## low-density non-crystalline InGaZnO<sub>4</sub> (mass density 4.75 g/cm³), O atom (neighbours Zn at 1.89 Å (which has 3 O), Zn at 1.96 Å (4 O), Zn at 2.00 Å (4 O), Zn at 2.04 Å (4 O); 2.74 Å from the defect) at an O vacancy (charge +2; the missing O was bonded to 1 In and 3 Zn; nearest metals Zn at 2.0 Å, Zn at 2.5 Å, In at 2.5 Å, Zn at 2.9 Å and Zn at 3.2 Å)
LAK with a full core hole on r²SCAN geometries results
remark: such values missed their lab check; a learned potential made the glass
shift of the onset of the O K-edge absorption (relative to the same atom without the defect): -0.07 eV
shift of the centroid of the O K-edge absorption (relative to the same atom without the defect): -0.13 eV